DFT results

a free-standing (001) film of 8 cation layers cut from polar orthorhombic (Pca21) Hf0.5Zr0.5O2, polar axis c, Hf and Zr in alternate planes, with 1 × (OH⁻ added on the positive face and H⁺ added on the negative face) per 26 Å² cell by HSE06 on r2SCAN+rVV10 geometries (remark: this method missed its lab check; sensitive to the arrangement of H; the k-mesh can miss a band edge) -> bulk-referenced ionization potential of the positively polarized surface 7.67 eV, ionisation energy I from bulk Ev at the surface with negative bound charge 7.27 eV
bare Ru(0001) surface, C atom (in C4O4W; bonded to O and W, and to 2 Ru of the surface; one of 2 alike) of the adsorbed product of the step W(CO)5* → W(CO)4* + CO* (earlier: W(CO)6 dissociates at its bond to CO), coverage 0.99 per nm² by r2SCAN ΔSCF on r2SCAN+rVV10 geometries (remark: its lab check passed, but had no case like this; the product may have lower forms) -> C 1s core-level binding energy relative to EF (calibrated against one experimental peak) 285.00 eV
CHCHCHC on the Al/Rh-terminated (110) surface of RhAl by r2SCAN+rVV10//rev-vdW-DF2 (remark: the same calculation in rev-vdW-DF2 missed its lab check) -> formation energy (reference species: CH4(g), H2(g)) 5.81 eV
gaseous AlCl3(NHMe2), name: trichloro(dimethylamine)aluminium by ωB97M-V without VV10//ωB97X-D3(BJ) (remark: not checked against measurements) -> mean static electronic polarizability volume α′ 14.5 Å3
clean germanium (001) 2×1 surface under an equibiaxial in-plane strain of −3.0%, neutral P atom on Ge's site, 1.20 nm² cell by r2SCAN+rVV10 -> average bond length between a P atom in the sixth atomic layer and its host neighbors 2.39 angstrom, mean length of the P atom's bonds to the host (in the ninth atomic layer) 2.39 Å
bare W(110) surface, C atom (in C8H24N4Ta; bonded to 3 H and N; C-N 1.46 Å) of reacted Ta(NMe2)5 (split into C8H24N4Ta (on W) and C2H6N (on W)), coverage 0.88 per nm² by PBEsol ΔSCF on r2SCAN+rVV10 geometries (remark: not checked against measurements; other products may be lower) -> C 1s BE shift (adsorbate-free surface WF added, ref. C bonded to 3 H and N in PDMAT gas) -0.17 eV
Ge–H bond scission by HF2⁻(aq) in the Ge(GeH3)F2-H cluster model of germanium, 3 further explicit waters, etchant at 1 mol/L, an alternative to the lowest path found, associative path by r2SCAN-D4/SMD//B3LYP-D4 (remark: this method missed its lab check; rough, as a constrained structure stands in for a saddle; ωB97M-V's barriers for Ge and SiGe are far above those from measured etch rates) -> Gibbs energy of activation at 25 °C taken as the largest increase from the reactants or any preceding minimum 98.7 kJ/mol
a shorted capacitor of wurtzite Al0.67Sc0.33N (0001) between Pt(111) electrodes, 8 cation planes thick, ordered alloy with zigzag chains of the rarer cation, fcc Pt strained to fit the film, abrupt single-domain model, with 1/3 H added for each outermost cation at its top interface, polarized toward the top interface by PBEsol with a finer k-mesh on r2SCAN+rVV10 geometries (remark: not checked against measurements; includes any change in the interface's reconstruction) -> energy change from the stoichiometric interface (relative to H2 at 0 K, uncorrected) -0.28 eV per H added
amorphous Si3N4 with 4.3 NH2 and 4.3 NH per 100 Å² of surface, reaction [C5H7O2]* + Mo(CO)6 → [C5H7O2]Mo(CO)5* + CO at a full inhibitor layer of acetylacetone (enol) (bound by Hacac + NH2* → C5H7O2* + NH3; 3.4 per nm²), 1.16 nm² cell, gas at 10 Pa by transition-state theory on rev-vdW-DF2//r2SCAN+rVV10 (remark: not checked against measurements; its edge-sharing tetrahedra may be unusually reactive; one patch of a glass that a learned potential made; the slab has a lower form; with estimated vibrations) -> common logarithm of the net per-site reaction rate in s⁻¹ at 150 °C, competition from other reactions ignored -9.1, common logarithm of the net per-site reaction rate in s⁻¹ at 250 °C, competition from other reactions ignored -7.2, common logarithm of the net per-site reaction rate in s⁻¹ at 350 °C, competition from other reactions ignored -5.9
the second transition state in the aqueous cleavage of the Si-H bond of SiH(SiH3)2-H (a cluster model of silicon) by water (helped by F⁻), 3 further explicit waters, etchant at 1 mol/L, associative path; at this point: Si-H breaks and 2 H transfers by B3LYP-D4/C-PCM -> Si–H_LG distance (LG: leaving group) 1.920 angstrom, magnitude of the imaginary wavenumber 1212 cm⁻¹
Ge-doped wurtzite AlN with Ge on 18.8% of cation sites and charge-compensating vacancies on 6.25% of cation sites, stress-free, one quasi-random Al36Ge9N48 cell by r2SCAN+rVV10 -> mean Z*⊥(Al), perpendicular to c 2.57 e, mean Born dynamical charge of Al along [0001] or [001] (c axis) 2.73 e, mean Z*⊥(Ge), perpendicular to c 3.05 e, mean Born dynamical charge of Ge along [0001] or [001] (c axis) 3.19 e, mean Z*⊥(N), perpendicular to c -2.50 e, mean Born dynamical charge of N along [0001] or [001] (c axis) -2.64 e
zinc-blende InP (F-43m), vacancy of In, charge -1, spin 1, about C2v symmetry, nucleus: In with 4 P at 2.53 to 2.59 Å, 4.86 Å from the atom with the most spin, mean of 4 alike by PBEsol on HSE06 geometries (remark: a lower, rearranged state exists; the ground state is unsure; the isotropic part lacks core polarization) -> A_iso(¹¹⁵In) 11.3 MHz, axial component of the ¹¹⁵In hyperfine tensor, (A∥ − a_iso)/2 2.53 MHz
first transition state in the aqueous cleavage of the Si-C bond of Si(OH)3-CH2OH (a cluster model of a low-k film, as made or after a plasma) by acid hydrolysis with H3O⁺, 3 further explicit waters, etchant at 1 mol/L, dissociative path; at this point: Si-C breaks and H transfer by ωB97M-V/SMD//B3LYP-D4 -> Si(central)–C(leaving) Wiberg index 0.39, intrinsic atomic orbital (IAO) charge on the Si center 1.92 e, partial charge on the leaving carbon from intrinsic atomic orbital analysis -0.43 e
MoSi2 (#139), Ti interstitial migration by DFT-r2SCAN -> m_Ti, lowest-energy state 0.0 Bohr magnetons, ΔV_rel (ground state) 24.4 Å3, closest Ti-Si contact in the lowest-energy structure 2.33 angstrom, closest Ti-Mo contact in the lowest-energy structure 2.44 angstrom
gas-phase reaction BMe2(nBu) → BHMe2 + C4H8, C4H8: 1-butene by CCSD(T)//PBE0-D3(BJ) (remark: not checked against measurements) -> ΔH_rxn at 298 K 125.3 kJ/mol
NbAs (#109), unsupported 1.18-nm-thick nanosheet with (001) faces, made, 8 atomic layers, unlike faces with the top one Nb-terminated, with 8.3 N atoms/nm² adsorbed in an ordered layer on the top face by PBEsol on rescaled r2SCAN geometries -> DOS(EF) normalised by the number of atoms in the conductor 0.517 states/(eV atom)
atomic H adsorbed on bare rutile TiO2(110), coverage 0.87 per nm² by r2SCAN+rVV10 (remark: a self-trapped state could be lower; the gap nearly closes, so it's sensitive to the cell and method) -> Bader charge on the adsorbate (net, positive for electron loss) 0.61 e, E_vac(after adsorption) − E_vac(before adsorption) -0.59 eV, modulus of the adsorbate's Hirshfeld-projected spin magnetic moment 0.00 Bohr magnetons
a free-standing (01-12) film of 5 cation layers cut from α (corundum, R-3c) Al2O3, indexed on a 4.8 × 4.8 × 13.0 Å cell, bare by r2SCAN+rVV10 (remark: not checked against measurements) -> mean nearest-neighbor cation–anion distance in cation layer 1 from the face with higher E_vac 1.785 angstrom, mean nearest-neighbor cation–anion distance in cation layer 2 from the face with higher E_vac 1.891 angstrom, mean nearest-neighbor cation–anion distance in cation layer 3 from the face with higher E_vac 1.890 angstrom, mean nearest-neighbor cation–anion distance in cation layer 4 from the face with higher E_vac 1.913 angstrom, mean nearest-neighbor cation–anion distance in cation layer 5 from the face with higher E_vac 1.853 angstrom
non-crystalline InGaZnO4 formed by cooling at 3 kelvin per picosecond, In atom (bonded to 6 O; 3.61 Å from the defect) at an O vacancy holding one H (charge +1; as H on metal; the missing O was bonded to 2 In and 1 Ga; nearest metals Ga at 1.9 Å, In at 2.0 Å, In at 2.4 Å, Ga at 3.3 Å and Zn at 3.4 Å) by LAK on r2SCAN geometries (remark: such values missed their lab check, which had only other elements; a learned potential made the glass) -> ¹¹⁵In quadrupolar coupling constant C_Q 211 MHz
OH-terminated m-HfO2(-111) (terminal OH: 2.3 nm⁻², bridging OH: 2.3 nm⁻²), O atom (bonded to C, and to Hf of the surface; one of 2 alike) of intact adsorbed tricarbonyl(2,3-dimethylbutadiene)ruthenium, coverage 0.76 per nm² by HSE06 ΔSCF on r2SCAN+rVV10 geometries (remark: its lab check passed, but had no case like this) -> oxygen 1s ionisation energy referred to the adsorbate-free surface's vacuum level after calibration against a single measured line 539.23 eV, O 1s binding energy shift relative to the substrate peak 4.04 eV
polar o-phase (Pca21) ZrO2 (011) film with 8 layers of metal ions and vacuum on both sides, polar axis c, with 5 H2O taken up on each face per 38 Å² cell by r2SCAN+rVV10 (remark: not checked against measurements) -> mean cation Bader charge QB in cation layer 1 from the positively polarised surface 2.69 e, mean cation Bader charge QB in cation layer 2 from the positively polarised surface 2.69 e, mean cation Bader charge QB in cation layer 3 from the positively polarised surface 2.68 e, mean cation Bader charge QB in cation layer 4 from the positively polarised surface 2.68 e, mean cation Bader charge QB in cation layer 5 from the positively polarised surface 2.68 e, mean cation Bader charge QB in cation layer 6 from the positively polarised surface 2.68 e
Si on the Co site at the Σ11 (113)[1-10] symmetric tilt grain boundary in fluorite CoSi2, one antisite atom per 0.94 nm² by RPBE (remark: not checked against measurements; the fracture surfaces are metastable) -> change in interfacial cohesion per antisite atom from the Rice-Wang thermodynamic model (negative = embrittling), antisite atom relaxed to its most stable site on either fracture surface -1.58 eV
AlN(0001) surface with 3/4 of the topmost Al atoms terminated by NH2 and the remaining 1/4 by NH3, C atom (in C4HF5; bonded to F and 2 C, and to N of the surface) of reacted hexafluorobutadiene (split into C4HF5 (with H from the slab, on N) and F (with no bond to the surface)), coverage 1.00 per nm² by HSE06 ΔSCF on r2SCAN+rVV10 geometries (remark: not checked against measurements; the slab has an unscreened polarization field; other products may be lower) -> core-level C 1s binding-energy shift (relative to C bonded to 2 C and F in gaseous C4F6) -1.84 eV
PtAl2 (Fm-3m), interstitial Cl, under 1 bar each of HCl and H2, if no compound forms by RPBE on rescaled r2SCAN geometries (remark: not checked against measurements; a lower, broken-up form of the interstitial isn't counted) -> log10 of the equilibrium concentration of dissolved Cl in atoms per host atom at 100 °C -49.7, log10 of the equilibrium concentration of dissolved Cl in atoms per host atom at 400 °C -28.9, log10 of the equilibrium concentration of dissolved Cl in atoms per host atom at 800 °C -19.2